Crystal & System & Method & Remark & Total cross section for ionization by electron impact at 8 eV [Å²] & Total cross section for ionization by electron impact at 10 eV [Å²] & Total cross section for ionization by electron impact at 12 eV [Å²] & Total cross section for ionization by electron impact at 15 eV [Å²] & Total cross section for ionization by electron impact at 20 eV [Å²] & Total cross section for ionization by electron impact at 30 eV [Å²] \\
\hline
gaseous ZnH(NEtMe) & name: (ethylmethylamido)hydridozinc & binary-encounter-Bethe (BEB) theory on G0W0 levels//ωB97X-D3(BJ) & not checked against measurements & 0.0178 & 0.389 & 0.861 & 2.30 & 5.34 & 9.82 \\
gaseous InMe(AsH3) & name: (arsine)(methyl)indium & binary-encounter-Bethe (BEB) theory on G0W0 levels//ωB97X-D3(BJ) & not checked against measurements & 0.264 & 0.955 & 1.88 & 3.90 & 7.14 & 11.2 \\
gaseous GaEtCl & name: chloro(ethyl)gallium & binary-encounter-Bethe (BEB) theory on G0W0 levels//ωB97X-D3(BJ) & not checked against measurements & 0.00206 & 0.249 & 0.755 & 2.36 & 5.42 & 9.40 \\
gaseous Mo(Me-amd) & name: (N,N'-dimethylacetamidinato)molybdenum & binary-encounter-Bethe (BEB) theory on G0W0 levels//ωB97X-D3(BJ) & not checked against measurements & 0.827 & 2.35 & 4.00 & 6.67 & 11.6 & 18.0 \\
gaseous GeH2(NH2) & name: amidodihydridogermanium & binary-encounter-Bethe (BEB) theory on G0W0 levels//ωB97X-D3(BJ) & not checked against measurements & 0.0123 & 0.312 & 0.720 & 1.80 & 3.54 & 5.85 \\
gaseous MnCp(CO)2(PF3) & name: dicarbonyl(cyclopentadienyl)(trifluorophosphine)manganese & binary-encounter-Bethe (BEB) theory on Hartree-Fock orbitals with an ωB97M-V threshold & not checked against measurements; its ionization threshold is unsure & 0.0103 & 0.504 & 1.33 & 2.59 & 5.86 & 12.9 \\
gaseous Cr(CO)4(NMe3) & name: tetracarbonyl(trimethylamine)chromium & binary-encounter-Bethe (BEB) theory on G0W0 levels//ωB97X-D3(BJ) & not checked against measurements & 0.312 & 1.09 & 1.86 & 3.41 & 8.79 & 17.5 \\
gaseous La(tBu)Cl2 & name: (tert-butyl)dichlorolanthanum & binary-encounter-Bethe (BEB) theory on G0W0 levels//ωB97X-D3(BJ) & not checked against measurements & 0.0217 & 0.497 & 1.67 & 5.04 & 10.8 & 18.4 \\
gaseous GeH2Ph & name: dihydrido(phenyl)germanium & binary-encounter-Bethe (BEB) theory on G0W0 levels//ωB97X-D3(BJ) & not checked against measurements & 0.0434 & 0.554 & 1.61 & 3.97 & 8.14 & 13.9 \\
gaseous HfEt(NMe2)2 & name: bis(dimethylamido)(ethyl)hafnium & binary-encounter-Bethe (BEB) theory on G0W0 levels//ωB97X-D3(BJ) & not checked against measurements & 0.668 & 1.95 & 3.51 & 6.71 & 13.2 & 22.2 \\
gaseous Te(NMe2) & name: (dimethylamido)tellurium & binary-encounter-Bethe (BEB) theory on G0W0 levels//ωB97X-D3(BJ) & not checked against measurements & 0.0918 & 1.21 & 2.40 & 4.18 & 7.28 & 11.4 \\
gaseous SrH & name: strontium monohydride & binary-encounter-Bethe (BEB) theory on G0W0 levels//ωB97X-D3(BJ) & not checked against measurements & 1.83 & 3.55 & 4.90 & 6.22 & 7.30 & 7.74 \\